At the PBEsol on HSE06 geometries level, Mn on Ga's site in beta-Ga2O3 [C2/m] (charge +1, spin 3/2, on the Ga site with 6 O at a mean 2.00 Å, about Cs symmetry, nucleus: Mn with 6 O at 1.87 to 1.97 Å, part of the defect and with the most spin) (remark: transition-metal guests' couplings missed their lab check; the orbital term is left out, and may be large) shows a ⁵⁵Mn isotropic hyperfine coupling constant of -117 MHz and a uniaxial hyperfine parameter b of manganese-55 (defined by A∥ = a + 2b) of 3.95 MHz. According to DD-PBE0 on HSE06 geometries, manganese incorporated on the hafnium sublattice in monoclinic hafnium oxide [P21/c, #14] (charge +2, spin 5/2, about C1 symmetry, nucleus: Mn with 6 O at 1.83 to 2.05 Å, part of the defect and with the most spin) (remark: transition-metal guests' couplings missed their lab check; the orbital term is left out, and may be large) has a ⁵⁵Mn isotropic hyperfine coupling constant of -80.0 MHz and a uniaxial hyperfine parameter b of manganese-55 (defined by A∥ = a + 2b) of 4.06 MHz. According to r2SCAN on HSE06 geometries, manganese incorporated on the gallium sublattice in gallium nitride (GaN) (charge -1, spin 5/2, about C3v symmetry, nucleus: Mn with 4 N at 2.07 to 2.08 Å, part of the defect and with the most spin) (remark: transition-metal guests' couplings missed their lab check; the orbital term is left out, and may be large) has a ⁵⁵Mn isotropic hyperfine coupling constant of -74.9 MHz and a uniaxial hyperfine parameter b of manganese-55 (defined by A∥ = a + 2b) of 0.23 MHz. At the DD-PBE0 on HSE06 geometries level, Mn on Si's site in 4H-SiC [P63mc] (4H polytype, charge 0, spin 3/2, on the hexagonal site of Si, about C3v symmetry, nucleus: Mn with 4 C at 1.96 to 2.00 Å, part of the defect and with the most spin) (remark: transition-metal guests' couplings missed their lab check; may be spin-contaminated; the orbital term is left out, and may be large) shows a ⁵⁵Mn isotropic hyperfine coupling constant of -69.0 MHz and a uniaxial hyperfine parameter b of manganese-55 (defined by A∥ = a + 2b) of 31.0 MHz. At the hybrid DFT (HSE06) level, manganese in an interstitial position in silicon (Si) (charge 0, spin 3/2, about C3v symmetry, nucleus: Mn with 10 Si at 2.42 to 2.79 Å, part of the defect and with the most spin) (remark: transition-metal guests' couplings missed their lab check; the orbital term is left out, and may be large) shows a ⁵⁵Mn isotropic hyperfine coupling constant of -144 MHz and a uniaxial hyperfine parameter b of manganese-55 (defined by A∥ = a + 2b) of 8.52 MHz.